- Cu5Sn [C2]: DFT-r2SCAN volume per atom 13.1 Å^3/atom